Within WC, SrCF (C2/m, No. 12) (-1.5% biaxial strain in the (001) plane) is found to have an energy relative to the unstrained cell of 2.616 meV/atom and a mean in-plane stress, positive in tension of -1.658 GPa.
Within Stillinger-Weber (force field), ordered Hg0.4Cd0.6Te (R3m, No. 160) (+1% biaxial strain in the (11-20) plane) is found to have an energy relative to the unstrained cell of 1.513 meV/atom and a mean in-plane stress, positive in tension of 0.710 GPa.